the reaction CH3C(C)C(C)CH3* + O* → CH3C(C)C(C)CH2* + OH* on Ru(10-11) | r2SCAN+rVV10//rev-vdW-DF2 (remark: not checked against measurements) | energy of reaction with all species adsorbed separately: 0.63 eV
bare Mo(110), reaction MoCl5 → MoCl4* + Cl* at a full inhibitor layer of 2,2,6,6-tetramethyl-3,5-heptanedione (enol) (bound by Hthd → C11H19O2* + ½ H2; 1.3 per nm²), 1.54 nm² cell | r2SCAN+rVV10 (remark: not checked against measurements; other bonds change too) | reaction energy to the adsorbed products, relative to the separated reactants: -7.30 eV
otherwise clean Si(001)-2×1, strained by −3.0% in its plane, reaction Cl* + H* → HCl(g) (recombinative desorption) at the two atoms of one dimer (Si-Cl and Si-H), 2.22 nm² cell | rev-vdW-DF2//r2SCAN+rVV10 (remark: not checked against measurements) | E_rxn to fully separated products: 2.59 eV
amorphous SiO2 with 4.1 OH per nm², reaction O-H* + Ru(EtCp)2 → O-Ru(EtCp)* + EtCpH (Ru(EtCp)2 = bis(ethylcyclopentadienyl)ruthenium) at a full inhibitor layer of benzotriazole (bound by benzotriazole + OH* → C6H4N3* + H2O; 2.1 per nm²), 1.45 nm² cell | HSE06-D3(BJ)//r2SCAN+rVV10 (remark: not checked against measurements; one patch of a glass that a learned potential made; the slab has a lower form) | reaction energy to the adsorbed products, relative to the separated reactants: 0.85 eV
a-HfO2 (6.7 OH/nm²), reaction SiH4 → SiH3* + H*, cell footprint 1.19 nm² | ωB97M-V//r2SCAN+rVV10 (remark: not checked against measurements; one patch of a glass that a learned potential made; other bonds change too) | reaction energy to the adsorbed products, relative to the separated reactants: 0.38 eV
bond scission in CHCHCCH* to give CHCHC* and CH* on NiSi(010) with a mixed Ni–Si termination (axis convention b < a < c) | r2SCAN+rVV10//rev-vdW-DF2 (remark: not checked against measurements) | energy of reaction with all species adsorbed separately: -0.18 eV
reaction Ti(N(CH3)2)3(Cp)* + H* → Ti(N(CH3)2)3* + CpH* on N/Ti-terminated TiN(100) | RPBE//rev-vdW-DF2 (remark: this method puts whole depositions too far uphill) | energy of reaction with all species adsorbed separately: -0.19 eV
otherwise clean Si(001)-2×1, with its top two layers of Ge, reaction H* + H* → H2(g) (recombinative desorption) at the two atoms of one dimer (Ge-H and Ge-H), 2.36 nm² cell | RPBE//r2SCAN+rVV10 (remark: not checked against measurements; other bonds change too; the surface rearranged as it relaxed) | E_rxn to fully separated products: 0.66 eV | pre-desorption reaction energy (to adsorbed products): 0.70 eV | energy needed to release the adsorbed product into the gas phase: -0.04 eV
surface reaction SiHCl(ads) → SiCl(ads) + H(ads) on C49-TiSi2(021) with Si termination (lattice parameters a < c < b) | optB88-vdW//rev-vdW-DF2 (remark: not checked against measurements) | energy of reaction with all species adsorbed separately: -0.36 eV
reaction IrCl* + H* → Ir* + HCl* on Ir(111) | rev-vdW-DF2 (remark: this method puts whole depositions too far uphill) | energy of reaction with all species adsorbed separately: 2.04 eV
reaction Rh(CH2CHCHCH2)(Cp)* → Rh(CH2CHCHCH2)* + (Cp)* on Rh(111) | r2SCAN+rVV10//rev-vdW-DF2 (remark: this method puts whole depositions too far uphill; the slab's lower magnetic state isn't used) | energy of reaction with all species adsorbed separately: -0.69 eV
dissociation step *CCN → *CN + *C on the (110) facet of RhAl terminated by both Al and Rh | r2SCAN+rVV10//rev-vdW-DF2 (remark: not checked against measurements) | energy of reaction with all species adsorbed separately: 0.17 eV
a-Al2O3 (7.2 OH/nm²), reaction Mo(CO)6 → Mo(CO)5* + CO at a full inhibitor layer of (dimethylamino)trimethylsilane (bound by SiMe3(NMe2) + H* → SiC3H9* + C2H7N; 2.7 per nm²), cell footprint 1.11 nm² | optB88-vdW//r2SCAN+rVV10 (remark: not checked against measurements; one patch of a glass that a learned potential made; the separated products may be too high; the slab has a lower form) | ΔEr for non-interacting reactants going to non-interacting products: 1.33 eV
amorphous Si3N4 with 4.3 NH2 and 4.3 NH per nm², reaction N-H* + AlHMe2 → N-AlMe2* + H2 (AlHMe2 = hydridodimethylaluminium), 1.16 nm² cell | rev-vdW-DF2//r2SCAN+rVV10 (remark: not checked against measurements; its edge-sharing tetrahedra may be unusually reactive; one patch of a glass that a learned potential made; the gaseous product is hardly bound there; the slab has a lower form) | reaction energy to the adsorbed products, relative to the separated reactants: -1.12 eV
WF6_ads + BH2_ads → WF5_ads + BH2F_ads over W(110) | RPBE//rev-vdW-DF2 (remark: this method puts whole depositions too far uphill; an adsorbed state has a lower form, perhaps behind a barrier) | energy of reaction with all species adsorbed separately: -1.39 eV